Simulation summary

According to HSE06, trigonal Co2Ga2Ge in P-3m1, No. 164 has a lowest optical phonon at the zone centre (negative if imaginary) of 148.3 cm⁻¹.

At the r2SCAN level, tetragonal AgMn2GaSe4 in I-42m, No. 121 (remark: not the ground state) shows a lowest optical phonon at the zone centre (negative if imaginary) of 40.22 cm⁻¹.

At the MACE-MPA-0+D3(BJ) (machine-learned potential) level, monoclinic Ga3AlNAs3 in Pm, No. 6 (ε_biax = -0.5% in the (001) plane) shows a lowest optical phonon at the zone centre (negative if imaginary) of 64.23 cm⁻¹.

At the PET-OMat-S (machine-learned potential) level, Pd5Sn7 in I4mm shows a lowest optical phonon at the zone centre (negative if imaginary) of 51.76 cm⁻¹.

According to PBEsol, InGa3P2Sb2 in Amm2 (on the lattice of InGa3P2As2) has a lowest optical phonon at the zone centre (negative if imaginary) of 17.91 cm⁻¹.

According to r2SCAN, cubic Ca3PBr3 in Pm-3m, No. 221 has a lowest optical phonon at the zone centre (negative if imaginary) of 44.59 cm⁻¹, a mean electronic relative permittivity of 4.457, a long-wavelength refractive index (mean over directions) of 2.111 and a birefringence (extraordinary less ordinary index) of 0.000.

According to PBEsol, Ag2MnPbS4 in I-42m has a lowest optical phonon at the zone centre (negative if imaginary) of 32.39 cm⁻¹.

At the PBE0 level, tetragonal Ba2CdTe2F2 in P-4m2, No. 115 shows a lowest optical phonon at the zone centre (negative if imaginary) of 50.60 cm⁻¹.